DFT results

compound, space group, system, functional, result
ScNi2B2C, "I4/mmm, tetragonal", "(1 0 0)-oriented surface, 8.4 Å thick layer", vdW-DF3-opt2, work function Φ 4.63 eV
Sc6OsTe2, "P-62m, hexagonal", -, SG4, density of states N(E) averaged over approximately E_F ± 0.4 eV 0.951 states/eV per atom
SrGeF, -, "slab model of the (11-20) surface, about 8 Å thick, orientation given in the ordered crystal's axes, with tin in place of the outermost germanium", r²SCAN, CBM depth below vacuum 3.24 eV
SrY4Rh5, "P4/mmm, tetragonal", "(1 1 0)-oriented surface, 9.6 Å thick layer", EV93, work function Φ 2.90 eV